Relaxed structures from a DFT study of an O vacancy near the interface of amorphous SiO2 on monolayer MoS2

They can include metastable forms and reference structures, such as a clean host or a free molecule. Learned potentials proposed many of the starting structures, and made any amorphous part.

A periodic cell (H8Mo16O85S32Si41, charge +2), relaxed in r2SCAN+rVV10:
182
Lattice="12.6898 0 0 0 10.9897 0 0 0 22.2049" pbc="T T T"
S 0.817 0.286 1.381
S 3.99 0.288 1.364
S 7.173 0.287 1.376
S 10.342 0.282 1.388
S 2.399 3.039 1.377
S 5.586 3.034 1.376
S 8.759 3.031 1.385
S 11.925 3.037 1.391
S 0.816 5.777 1.391
S 3.991 5.77 1.381
S 7.16 5.758 1.403
S 10.354 5.77 1.402
S 2.411 8.522 1.403
S 5.585 8.522 1.369
S 8.764 8.54 1.383
S 11.921 8.522 1.387
Mo 0.824 2.114 2.941
Mo 3.994 2.121 2.921
Mo 7.169 2.115 2.938
Mo 10.341 2.116 2.943
Mo 2.408 4.864 2.944
Mo 5.573 4.857 2.945
Mo 8.761 4.856 2.95
Mo 0.817 7.607 2.946
Mo 3.999 7.6 2.931
Mo 7.18 7.607 2.924
Mo 10.338 7.61 2.945
Mo 2.41 10.367 2.935
Mo 5.579 10.365 2.922
Mo 8.749 10.357 2.944
Mo 11.931 10.354 2.943
Mo 11.929 4.863 2.958
S 0.827 0.285 4.5
S 3.995 0.305 4.47
S 7.156 0.283 4.494
S 10.341 0.278 4.491
S 2.414 3.028 4.492
S 5.576 3.024 4.493
S 8.752 3.025 4.503
S 11.931 3.026 4.503
S 0.825 5.782 4.511
S 3.994 5.779 4.5
S 7.167 5.779 4.495
S 10.337 5.78 4.51
S 2.413 8.529 4.489
S 5.594 8.519 4.457
S 8.745 8.522 4.487
S 11.924 8.524 4.505
H 4.687 9.126 6.324
H 10.935 1.302 6.528
O 4.426 9.74 7.026
H 11.861 6.776 7.063
O 10.96 1.47 7.478
O 9.35 8.759 7.563
H 10.084 8.126 7.658
O 11.267 6.82 7.822
O 11.002 4.152 7.861
O 0.593 2.829 8.028
O 6.97 9.707 7.972
Si 11.648 2.711 8.204
Si 5.403 9.936 8.27
Si 11.026 5.503 8.738
Si 8.221 8.957 8.666
O 5.16 0.453 8.836
O 3.06 2.127 8.909
Si 1.519 2.404 9.286
O 7.683 7.546 9.317
O 9.574 5.693 9.425
O 4.99 8.874 9.434
O 5.445 2.974 9.461
Si 4.447 1.66 9.57
O 6.984 5.038 9.55
O 11.424 2.42 9.821
O 12.205 5.379 9.848
O 0.897 1.011 9.884
O 8.721 9.807 9.944
Si 8.143 6.172 9.952
O 1.454 3.609 10.413
Si 6.082 4.063 10.37
O 11.117 10.838 10.395
Si 12.093 1.124 10.541
Si 0.703 4.972 10.841
O 1.797 6.215 10.814
Si 9.592 10.689 10.93
Si 4.65 8.865 10.979
O 8.906 1.183 11.065
O 4.344 1.428 11.164
O 4.068 7.394 11.366
O 3.492 9.945 11.354
O 8.063 6.071 11.571
O 5.708 4.224 11.896
O 5.953 9.162 11.893
Si 2.793 6.68 11.956
O 12.404 1.335 12.128
O 8.896 3.591 12.109
O 10.516 5.725 12.082
Si 3.73 0.336 12.194
Si 8.487 2.045 12.365
O 0.233 4.985 12.413
O 9.598 10.038 12.428
O 6.845 2.039 12.466
Si 9.06 5.168 12.479
O 0.76 9.886 12.531
O 2.344 0.956 12.707
O 12.294 7.543 12.816
Si 0.821 0.492 12.945
Si 11.796 6.003 13.007
O 3.145 5.54 13.059
Si 5.931 3.166 13.19
O 2.117 7.652 13.325
Si 5.918 9.782 13.4
O 4.763 10.94 13.388
Si 0.63 8.585 13.45
O 9.102 1.295 13.672
O 4.519 2.716 13.823
O 7.337 10.381 13.799
Si 8.929 10.652 13.78
O 8.85 5.364 14.047
O 6.781 3.817 14.392
Si 2.703 6.34 14.411
O 5.54 8.593 14.413
O 0.494 0.637 14.502
O 11.366 5.868 14.552
O 0.388 9.041 14.979
O 9.592 9.96 15.062
Si 9.862 5.914 15.188
O 1.415 5.949 15.276
O 3.977 6.721 15.264
Si 3.977 2.825 15.373
O 2.795 3.922 15.394
O 9.26 7.375 15.512
Si 0.385 10.539 15.691
Si 4.922 7.952 15.75
O 3.416 1.42 15.899
Si 6.746 3.542 16.013
Si 9.309 8.84 16.205
O 5.17 3.341 16.332
Si 1.697 4.691 16.315
O 7.567 2.187 16.374
O 9.929 4.92 16.444
O 3.979 9.036 16.477
O 11.8 10.98 16.526
O 0.439 3.748 16.675
O 1.664 10.626 16.652
O 6.04 7.432 16.797
O 7.38 4.755 16.874
O 7.901 9.221 16.942
Si 2.644 0.805 17.187
O 10.546 8.726 17.212
O 9.593 0.872 17.488
Si 8.843 4.698 17.632
O 2.355 5.248 17.671
Si 8.345 1.849 17.784
Si 11.134 0.608 17.868
Si 6.795 8.434 17.862
O 1.839 1.958 17.974
Si 0.503 2.891 18.088
Si 3.991 9.461 18.058
O 3.673 0.059 18.178
O 11.888 1.982 18.29
O 8.961 3.252 18.327
O 5.568 9.315 18.501
O 0.088 8.377 18.551
H 6.742 0.54 18.739
O 9.129 5.834 18.701
Si 11.236 8.878 18.675
O 2.86 8.576 18.796
O 7.339 1.275 18.898
O 11.236 10.471 19.028
O 7.595 7.816 19.098
O 0.752 3.968 19.274
Si 1.949 5.097 19.265
Si 1.423 8.14 19.473
Si 8.945 7.106 19.676
O 10.281 8.031 19.671
O 1.498 6.549 19.777
O 3.202 4.638 20.163
H 3.381 3.705 20.297
O 1.142 9.03 20.779
O 8.74 6.668 21.198
H 7.943 6.197 21.468
H 1.721 8.95 21.55

A periodic cell (H8Mo16O85S32Si41, charge +2), relaxed in r2SCAN+rVV10:
182
Lattice="12.6898 0 0 0 10.9897 0 0 0 22.2049" pbc="T T T"
S 0.808 0.039 1.543
S 3.976 0.043 1.541
S 7.143 0.043 1.545
S 10.318 0.035 1.534
S 2.392 2.795 1.539
S 5.566 2.791 1.547
S 8.735 2.785 1.543
S 11.909 2.789 1.534
S 0.81 5.542 1.54
S 10.322 5.534 1.543
S 5.56 8.286 1.547
S 8.734 8.285 1.542
S 11.906 8.276 1.545
S 3.979 5.54 1.552
S 7.146 5.531 1.553
S 2.404 8.279 1.563
Mo 0.804 1.877 3.088
Mo 3.974 1.877 3.09
Mo 7.151 1.873 3.097
Mo 10.323 1.867 3.087
Mo 2.39 4.622 3.095
Mo 5.56 4.618 3.102
Mo 8.738 4.616 3.095
Mo 11.909 4.624 3.086
Mo 0.806 7.371 3.093
Mo 3.981 7.368 3.107
Mo 7.152 7.369 3.09
Mo 10.315 7.364 3.091
Mo 2.393 10.116 3.097
Mo 5.557 10.12 3.098
Mo 8.729 10.112 3.09
Mo 11.905 10.111 3.087
S 0.8 0.046 4.639
S 7.148 0.041 4.646
S 10.317 0.033 4.621
S 3.974 0.054 4.637
S 2.389 2.789 4.643
S 5.562 2.786 4.647
S 8.745 2.783 4.645
S 11.91 2.794 4.618
S 0.802 5.536 4.643
S 7.154 5.535 4.644
S 10.323 5.532 4.641
S 5.572 8.288 4.645
S 8.732 8.281 4.639
S 11.904 8.283 4.641
S 3.976 5.532 4.653
S 2.391 8.287 4.654
O 10.959 1.463 7.094
H 4.311 8.863 7.439
O 4.564 9.787 7.362
H 10.653 0.644 7.501
O 10.986 4.036 7.694
H 10.172 8.302 7.709
O 9.601 9.09 7.663
O 0.571 2.652 7.853
O 11.125 6.725 7.86
H 12.037 7.032 7.896
O 7.17 9.912 7.959
Si 11.627 2.595 8.053
Si 5.669 10.278 8.464
O 5.435 0.881 8.666
Si 10.892 5.323 8.698
Si 8.349 9.062 8.703
O 3.025 1.95 8.761
Si 1.487 2.2 9.139
O 7.928 7.542 9.066
O 9.367 5.364 9.24
Si 4.483 1.904 9.497
O 5.075 3.398 9.493
O 11.347 2.238 9.618
O 6.582 5.409 9.57
O 0.82 0.807 9.685
O 12.167 5.196 9.698
Si 8.023 6.117 9.818
O 5.508 9.456 9.834
O 8.688 9.77 10.104
O 1.302 3.322 10.306
O 2.021 5.781 10.271
Si 12.075 1.023 10.436
Si 5.363 4.709 10.415
O 11.114 10.719 10.365
Si 0.759 4.819 10.632
O 3.863 7.571 10.563
O 4.372 1.481 11.046
Si 3.462 6.061 10.993
Si 4.559 8.937 11.027
Si 9.63 10.662 11.034
O 9.04 1.19 11.1
O 3.42 10.054 11.3
O 8.177 6.094 11.428
O 5.816 4.377 11.943
O 10.648 5.837 11.94
O 12.403 1.424 11.967
Si 3.713 0.45 12.104
O 9.12 3.626 12.132
O 0.358 5.032 12.197
Si 8.569 2.117 12.349
Si 9.198 5.24 12.349
O 5.491 8.74 12.338
O 6.946 2.134 12.398
O 0.731 10.04 12.479
O 9.691 10.059 12.537
O 2.336 1.116 12.611
O 3.233 5.949 12.608
O 12.531 7.591 12.694
Si 11.969 6.082 12.841
Si 0.815 0.63 12.857
Si 6.062 3.287 13.108
O 4.752 0.064 13.289
Si 0.708 8.734 13.43
Si 5.774 9.812 13.537
O 7.29 10.335 13.55
O 2.227 8.175 13.639
O 9.058 1.322 13.695
O 4.675 2.772 13.767
Si 8.849 10.69 13.789
O 8.96 5.547 13.905
Si 2.814 6.698 13.984
O 0.44 0.844 14.403
O 6.932 3.873 14.354
O 11.503 5.927 14.392
O 1.631 5.943 14.829
O 4.151 6.797 14.905
O 5.506 9.086 14.943
O 0.095 9.241 14.861
Si 10.009 6.012 15.04
O 9.387 10.081 15.169
Si 4.127 2.833 15.297
O 2.905 3.848 15.361
O 9.445 7.46 15.488
Si 0.306 10.7 15.553
O 3.633 1.377 15.781
Si 4.82 7.931 15.834
Si 6.855 3.644 15.957
Si 1.816 4.833 16.002
Si 9.295 8.878 16.241
O 5.29 3.387 16.296
O 10.033 4.998 16.3
O 7.702 2.326 16.412
O 1.671 10.687 16.413
O 11.8 0.181 16.494
O 0.544 3.917 16.473
O 3.669 8.635 16.733
O 7.471 4.889 16.806
O 5.947 7.356 16.871
Si 2.705 0.803 16.971
O 7.894 9.076 17.06
O 10.549 8.909 17.251
O 2.353 5.561 17.363
Si 8.957 4.886 17.501
O 9.654 1.045 17.65
O 1.917 2.008 17.705
Si 8.444 2.082 17.843
Si 0.65 3.021 17.846
Si 11.224 0.794 17.862
Si 6.702 8.362 17.919
O 3.641 0.026 18.035
Si 3.877 9.415 18.136
O 12.015 2.169 18.208
O 9.078 3.504 18.333
O 9.256 6.115 18.489
O 5.473 9.272 18.528
O 0.021 8.445 18.726
Si 11.202 9.054 18.712
H 6.77 0.9 18.761
O 7.402 1.59 18.982
O 1.005 4.055 19.049
Si 2.107 5.26 18.951
O 11.367 10.651 19.04
O 2.747 8.824 19.143
H 4.1 4.296 19.207
O 7.454 7.773 19.232
Si 8.937 7.216 19.621
Si 1.349 8.148 19.628
O 3.502 4.877 19.685
O 1.541 6.553 19.735
O 10.149 8.304 19.72
O 8.854 6.56 21.111
O 1.032 8.705 21.138
H 8.176 5.884 21.202
H 0.824 9.644 21.173

A periodic cell (H8Mo16O85S32Si41, charge +1, net moment 1 μB), relaxed in r2SCAN+rVV10:
182
Lattice="12.6898 0 0 0 10.9897 0 0 0 22.2049" pbc="T T T"
S 0.891 0.356 1.408
S 4.059 0.356 1.397
S 7.236 0.355 1.4
S 10.412 0.352 1.407
S 2.469 3.108 1.407
S 5.651 3.102 1.405
S 8.825 3.1 1.407
S 11.995 3.105 1.413
S 0.886 5.845 1.415
S 4.06 5.841 1.411
S 7.222 5.824 1.428
S 10.419 5.839 1.42
S 2.483 8.594 1.434
S 5.65 8.594 1.393
S 8.83 8.608 1.398
S 11.992 8.591 1.408
Mo 7.245 7.679 2.943
Mo 0.891 2.184 2.968
Mo 4.063 2.189 2.952
Mo 7.236 2.183 2.963
Mo 10.408 2.186 2.963
Mo 2.475 4.934 2.972
Mo 5.641 4.924 2.974
Mo 8.827 4.925 2.97
Mo 11.995 4.932 2.979
Mo 0.884 7.675 2.97
Mo 4.075 7.671 2.963
Mo 10.405 7.68 2.961
Mo 2.48 10.438 2.968
Mo 5.649 10.43 2.954
Mo 8.817 10.425 2.96
Mo 12.001 10.423 2.964
S 10.407 0.346 4.507
S 0.892 0.354 4.527
S 4.068 0.373 4.505
S 7.229 0.35 4.519
S 2.481 3.097 4.522
S 5.647 3.091 4.523
S 8.82 3.095 4.525
S 11.994 3.096 4.527
S 4.063 5.848 4.53
S 0.889 5.851 4.534
S 7.236 5.852 4.519
S 10.403 5.852 4.529
S 2.48 8.596 4.515
S 5.673 8.589 4.495
S 8.812 8.594 4.502
S 11.988 8.593 4.525
H 10.888 1.314 6.568
H 4.17 8.816 6.665
O 4.307 9.709 6.993
H 11.916 6.781 7.205
O 10.873 1.481 7.517
O 9.204 8.588 7.528
H 9.972 8.01 7.677
O 10.929 4.151 7.916
O 11.237 6.813 7.885
O 6.869 9.617 7.913
O 0.513 2.813 8.059
Si 5.318 9.927 8.225
Si 11.571 2.711 8.262
O 5.113 0.471 8.692
Si 8.119 8.902 8.657
Si 10.949 5.501 8.804
O 2.971 2.044 8.892
Si 1.459 2.36 9.3
O 5.312 3.042 9.328
O 9.498 5.728 9.45
O 4.901 8.88 9.399
Si 4.44 1.698 9.476
O 6.855 5.086 9.499
O 7.618 7.576 9.464
O 8.671 9.893 9.801
O 0.812 0.971 9.885
O 11.353 2.404 9.872
O 12.151 5.353 9.894
Si 8.014 6.116 9.975
Si 6.388 3.751 10.313
O 1.386 3.556 10.439
O 11.061 10.813 10.42
Si 12.028 1.099 10.573
O 1.775 6.159 10.819
Si 0.662 4.932 10.867
Si 9.512 10.667 10.894
Si 4.615 8.845 10.954
O 8.852 1.153 11.102
O 4.4 1.358 11.068
O 4.054 7.371 11.342
O 3.455 9.91 11.355
O 8.012 5.942 11.6
O 5.694 4.082 11.801
O 5.932 9.161 11.847
Si 2.807 6.618 11.93
Si 3.74 0.336 12.123
O 10.485 5.75 12.117
O 12.376 1.298 12.154
O 9.039 3.51 12.256
O 9.479 9.912 12.344
Si 8.499 2 12.437
O 0.204 4.971 12.444
Si 9.052 5.111 12.508
O 0.778 9.87 12.528
O 2.348 0.977 12.608
O 6.895 1.988 12.711
O 12.287 7.536 12.847
Si 0.85 0.482 12.918
Si 11.771 6 13.033
O 3.153 5.507 13.061
Si 5.911 3.202 13.155
O 2.119 7.619 13.312
O 4.75 10.941 13.344
Si 0.652 8.568 13.446
Si 5.887 9.772 13.359
O 9.176 1.162 13.673
Si 8.91 10.542 13.733
O 4.518 2.688 13.831
O 7.313 10.3 13.828
O 8.843 5.339 14.079
O 5.45 8.576 14.349
O 6.664 3.975 14.379
Si 2.693 6.322 14.392
O 0.602 0.629 14.494
O 11.356 5.86 14.586
O 0.431 9.036 14.978
O 9.611 9.824 14.986
Si 9.852 5.854 15.22
O 1.405 5.918 15.256
O 3.941 6.708 15.286
Si 3.991 2.8 15.368
O 2.803 3.896 15.404
O 9.219 7.284 15.617
Si 4.893 7.952 15.714
Si 0.418 10.537 15.674
O 3.413 1.403 15.918
Si 6.72 3.602 15.966
Si 9.321 8.787 16.191
O 7.596 2.253 16.256
Si 1.698 4.669 16.296
O 5.17 3.31 16.356
O 11.801 0.004 16.459
O 9.928 4.846 16.471
O 3.97 9.039 16.469
O 0.44 3.725 16.658
O 6.044 7.452 16.736
O 1.648 10.621 16.7
O 7.362 4.775 16.89
O 7.934 9.221 16.947
Si 2.644 0.8 17.206
O 10.594 8.717 17.162
O 9.585 0.88 17.393
Si 8.82 4.661 17.645
Si 8.315 1.834 17.672
O 2.333 5.243 17.66
Si 11.119 0.611 17.796
Si 6.803 8.421 17.821
O 1.839 1.954 18
Si 3.998 9.452 18.049
Si 0.493 2.88 18.073
O 3.676 0.047 18.196
O 11.874 1.973 18.255
O 8.895 3.205 18.33
H 6.677 0.474 18.497
O 5.58 9.302 18.477
O 0.098 8.392 18.569
Si 11.239 8.882 18.638
O 7.273 1.194 18.718
O 9.143 5.769 18.742
O 2.876 8.558 18.799
O 7.584 7.754 19.046
O 11.211 10.479 18.968
Si 1.926 5.089 19.248
O 0.722 3.967 19.258
Si 1.435 8.134 19.477
Si 8.944 7.087 19.649
O 10.268 8.032 19.617
O 1.489 6.541 19.776
H 3.408 3.693 20.196
O 3.173 4.623 20.156
O 1.177 9.015 20.797
O 8.745 6.724 21.194
H 7.967 6.231 21.478
H 1.779 8.941 21.55

A periodic cell (H8Mo16O85S32Si41, charge +1, net moment 1 μB), relaxed in r2SCAN+rVV10:
182
Lattice="12.6898 0 0 0 10.9897 0 0 0 22.2049" pbc="T T T"
S 0.799 0.164 1.402
S 3.976 0.165 1.383
S 7.159 0.164 1.398
S 10.326 0.159 1.408
S 2.385 2.919 1.392
S 5.575 2.913 1.394
S 8.747 2.906 1.407
S 11.909 2.911 1.406
S 7.152 5.641 1.417
S 10.337 5.649 1.419
S 0.804 5.658 1.407
S 3.98 5.651 1.4
S 2.398 8.399 1.426
S 5.573 8.4 1.393
S 8.75 8.415 1.408
S 11.905 8.4 1.411
Mo 3.98 2.001 2.937
Mo 7.166 7.485 2.949
Mo 5.564 10.243 2.944
Mo 0.809 1.995 2.958
Mo 7.156 1.993 2.958
Mo 10.328 1.99 2.968
Mo 2.395 4.743 2.96
Mo 5.563 4.736 2.961
Mo 8.747 4.732 2.968
Mo 11.916 4.74 2.969
Mo 0.804 7.486 2.967
Mo 3.987 7.479 2.954
Mo 10.324 7.485 2.968
Mo 2.394 10.246 2.955
Mo 8.737 10.234 2.965
Mo 11.912 10.233 2.966
S 0.81 0.166 4.519
S 3.977 0.187 4.487
S 7.143 0.161 4.516
S 10.321 0.154 4.517
S 2.4 2.907 4.509
S 5.562 2.903 4.511
S 8.74 2.901 4.525
S 11.918 2.91 4.515
S 0.81 5.656 4.527
S 3.981 5.654 4.518
S 7.154 5.654 4.515
S 10.326 5.652 4.526
S 2.401 8.41 4.512
S 5.579 8.398 4.483
S 8.734 8.4 4.519
S 11.91 8.401 4.527
H 4.784 9.078 6.433
O 4.552 9.786 7.048
H 11.743 6.75 7.052
O 10.98 1.576 7.228
H 10.952 0.637 7.428
H 10.162 8.308 7.674
O 9.578 9.087 7.692
O 11.055 4.119 7.784
O 11.131 6.785 7.797
O 0.628 2.767 8.007
O 7.078 9.802 7.996
Si 11.681 2.682 8.153
Si 5.509 10.025 8.31
Si 10.954 5.442 8.705
Si 8.328 9.057 8.704
O 5.225 0.531 8.846
O 3.083 2.112 8.943
O 7.89 7.565 9.159
Si 1.548 2.387 9.29
O 9.494 5.504 9.374
O 5.471 3.065 9.477
O 6.809 5.202 9.475
O 5.112 8.949 9.468
Si 4.535 1.767 9.586
O 11.421 2.39 9.763
O 12.165 5.37 9.797
Si 8.075 6.133 9.843
O 0.899 0.999 9.892
O 8.686 9.837 10.075
Si 5.563 4.495 10.242
O 1.411 3.608 10.396
O 11.117 10.848 10.402
Si 12.097 1.136 10.543
Si 0.666 4.984 10.797
O 1.763 6.227 10.762
Si 4.674 8.919 10.988
Si 9.605 10.733 11.009
O 8.962 1.236 11.123
O 4.395 1.478 11.178
O 4.033 7.459 11.307
O 3.522 10.01 11.341
O 8.051 6.127 11.473
O 5.731 4.317 11.875
Si 2.793 6.682 11.876
O 10.496 5.84 12.016
O 5.944 9.157 11.961
O 12.406 1.379 12.123
Si 3.76 0.401 12.186
O 8.984 3.653 12.158
Si 8.504 2.13 12.395
O 0.194 5.027 12.37
Si 9.037 5.255 12.4
O 6.883 2.097 12.528
O 0.784 9.941 12.509
O 9.661 10.103 12.513
O 2.36 1.013 12.694
O 12.309 7.605 12.762
Si 0.842 0.545 12.929
Si 11.773 6.077 12.944
O 3.132 5.568 13.007
Si 5.945 3.285 13.11
O 2.123 7.689 13.281
Si 0.652 8.628 13.411
Si 5.925 9.839 13.436
O 4.755 10.976 13.408
O 9.125 1.373 13.713
O 4.551 2.771 13.791
O 7.348 10.451 13.795
Si 8.936 10.741 13.828
O 8.809 5.529 13.962
Si 2.712 6.393 14.348
O 6.76 3.935 14.366
O 0.5 0.681 14.488
O 11.342 5.959 14.494
O 5.585 8.69 14.509
O 0.403 9.079 14.945
Si 9.832 6 15.114
O 9.549 10.05 15.139
O 1.439 5.989 15.234
O 3.998 6.761 15.197
Si 4.011 2.86 15.324
O 2.815 3.946 15.376
O 9.246 7.449 15.52
Si 0.398 10.572 15.665
Si 4.914 7.974 15.772
O 3.444 1.45 15.855
Si 6.746 3.618 15.962
Si 9.278 8.894 16.239
O 7.603 2.278 16.328
O 5.183 3.365 16.32
Si 1.723 4.736 16.273
O 9.897 4.966 16.343
O 11.819 0.004 16.524
O 3.926 9.006 16.519
O 0.458 3.802 16.645
O 1.68 10.665 16.622
O 6.009 7.441 16.842
O 7.36 4.824 16.86
O 7.874 9.236 17.008
Si 2.669 0.845 17.139
O 10.518 8.774 17.246
O 9.615 0.956 17.462
Si 8.844 4.781 17.562
O 2.365 5.311 17.635
Si 8.373 1.946 17.738
Si 11.148 0.657 17.846
O 1.869 2.005 17.927
Si 6.759 8.443 17.908
Si 0.533 2.934 18.047
O 3.682 0.098 18.149
Si 3.961 9.489 18.077
O 11.923 2.022 18.259
O 8.989 3.349 18.289
O 5.53 9.327 18.537
O 9.166 5.95 18.593
O 0.05 8.426 18.6
H 6.76 0.648 18.673
Si 11.2 8.94 18.705
O 7.362 1.375 18.854
O 2.816 8.657 18.855
O 11.217 10.54 19.03
O 0.784 4.001 19.241
Si 1.965 5.145 19.225
O 7.541 7.822 19.161
Si 1.387 8.176 19.509
Si 8.933 7.132 19.666
O 10.232 8.113 19.709
O 1.488 6.579 19.764
O 3.229 4.705 20.121
H 3.484 3.781 20.163
O 1.094 9.016 20.848
O 8.768 6.577 21.157
H 7.964 6.119 21.426
H 1.684 8.916 21.609

A periodic cell (H8Mo16O85S32Si41), relaxed in r2SCAN+rVV10:
182
Lattice="12.6898 0 0 0 10.9897 0 0 0 22.2049" pbc="T T T"
S 3.889 0.014 1.549
S 7.062 0.012 1.548
S 10.239 0.005 1.545
S 2.306 2.769 1.549
S 5.484 2.763 1.548
S 8.657 2.756 1.547
S 11.828 2.761 1.546
S 0.721 0.012 1.553
S 0.726 5.514 1.557
S 3.894 5.508 1.559
S 7.07 5.503 1.554
S 10.248 5.504 1.556
S 11.822 8.248 1.56
S 2.32 8.251 1.594
S 5.481 8.253 1.559
S 8.657 8.257 1.553
Mo 0.725 1.845 3.105
Mo 3.895 1.85 3.1
Mo 7.07 1.844 3.105
Mo 10.241 1.839 3.103
Mo 2.31 4.593 3.116
Mo 5.482 4.589 3.11
Mo 8.66 4.585 3.107
Mo 11.829 4.593 3.108
Mo 0.718 7.337 3.123
Mo 3.903 7.331 3.124
Mo 7.076 7.337 3.107
Mo 10.237 7.336 3.113
Mo 2.308 10.098 3.118
Mo 5.477 10.092 3.109
Mo 8.649 10.082 3.104
Mo 11.825 10.084 3.109
S 10.228 0.003 4.648
S 11.829 2.764 4.646
S 0.716 0.02 4.672
S 3.892 0.032 4.659
S 7.065 0.015 4.664
S 2.311 2.757 4.665
S 5.482 2.757 4.664
S 8.659 2.753 4.665
S 0.718 5.504 4.677
S 3.9 5.499 4.676
S 7.074 5.503 4.663
S 10.237 5.501 4.665
S 2.311 8.26 4.677
S 5.493 8.254 4.66
S 8.65 8.254 4.668
S 11.819 8.256 4.674
H 4.873 9.009 6.876
O 10.939 1.378 7.172
H 11.907 6.74 7.304
O 4.683 9.804 7.385
H 10.77 0.488 7.499
O 11.007 3.952 7.724
H 10.273 8.304 7.743
O 11.083 6.642 7.792
O 9.741 9.118 7.792
O 0.592 2.572 7.882
O 7.28 9.917 8.035
Si 11.646 2.511 8.073
Si 5.763 10.271 8.491
O 5.499 0.864 8.747
Si 10.921 5.269 8.671
O 3.067 1.915 8.794
Si 8.447 9.047 8.759
O 8.002 7.522 9.078
Si 1.526 2.165 9.156
O 9.418 5.328 9.281
Si 4.525 1.892 9.522
O 5.105 3.39 9.504
O 6.623 5.399 9.572
O 11.397 2.204 9.665
O 12.194 5.177 9.687
O 0.883 0.78 9.756
Si 8.07 6.093 9.816
O 5.587 9.46 9.878
O 8.748 9.704 10.204
O 1.347 3.314 10.306
O 2.051 5.779 10.271
Si 5.39 4.711 10.404
O 11.182 10.684 10.434
Si 12.129 1.002 10.48
Si 0.79 4.809 10.609
O 3.888 7.577 10.576
Si 3.499 6.057 10.973
Si 4.602 8.933 11.026
O 9.1 1.154 11.137
O 4.403 1.503 11.088
Si 9.696 10.626 11.087
O 3.47 10.059 11.311
O 8.202 6.07 11.435
O 5.845 4.368 11.937
O 10.678 5.829 11.941
O 12.448 1.419 12.013
Si 3.761 0.447 12.124
O 9.168 3.605 12.147
O 0.388 5.02 12.183
Si 9.232 5.223 12.345
O 6.989 2.119 12.383
Si 8.611 2.098 12.362
O 5.509 8.711 12.36
O 0.777 10.029 12.497
O 3.276 5.936 12.597
O 9.763 10.053 12.606
O 2.386 1.097 12.663
O 12.567 7.578 12.691
Si 12.005 6.067 12.83
Si 0.862 0.617 12.886
Si 6.096 3.271 13.085
O 4.8 0.045 13.308
Si 0.746 8.714 13.432
Si 5.81 9.784 13.547
O 2.263 8.155 13.644
O 7.33 10.304 13.554
O 9.072 1.316 13.728
O 4.719 2.733 13.747
Si 8.879 10.682 13.824
O 8.994 5.533 13.902
Si 2.854 6.675 13.971
O 6.958 3.858 14.337
O 0.476 0.818 14.432
O 11.537 5.918 14.384
O 1.67 5.913 14.809
O 4.184 6.778 14.903
O 0.128 9.207 14.866
Si 10.043 6.005 15.032
O 5.549 9.061 14.959
O 9.391 10.083 15.216
Si 4.155 2.799 15.268
O 2.905 3.781 15.286
O 9.476 7.456 15.469
Si 0.345 10.66 15.568
O 3.684 1.341 15.772
Si 4.849 7.907 15.843
Si 6.87 3.637 15.941
Si 1.851 4.782 15.964
O 5.298 3.393 16.266
O 10.06 4.991 16.29
Si 9.316 8.855 16.262
O 7.702 2.314 16.404
O 0.567 3.885 16.44
O 1.723 10.643 16.406
O 11.842 0.134 16.511
O 3.699 8.615 16.736
O 7.495 4.881 16.781
O 5.966 7.321 16.883
Si 2.748 0.77 16.959
O 7.911 9.032 17.077
O 2.432 5.476 17.316
O 10.569 8.882 17.261
Si 8.976 4.883 17.489
O 9.681 1.049 17.592
O 1.943 1.979 17.662
Si 8.467 2.072 17.826
Si 0.677 2.991 17.818
Si 11.239 0.77 17.859
Si 6.72 8.32 17.94
O 3.684 0.006 18.028
Si 3.903 9.393 18.146
O 12.04 2.147 18.179
O 9.095 3.496 18.308
O 9.269 6.12 18.459
O 5.498 9.246 18.532
O 0.031 8.448 18.703
Si 11.21 9.04 18.734
H 6.88 0.814 18.818
Si 2.152 5.226 18.912
O 7.446 1.574 18.975
O 1.047 4.024 19.01
O 11.335 10.642 19.041
O 2.775 8.808 19.143
O 7.46 7.731 19.252
H 4.063 4.141 19.352
O 1.568 6.541 19.615
Si 8.948 7.178 19.642
Si 1.355 8.142 19.607
O 3.529 4.868 19.682
O 10.157 8.272 19.716
O 8.892 6.5 21.101
O 0.951 8.723 21.055
H 8.091 6.042 21.372
H 1.597 8.66 21.77
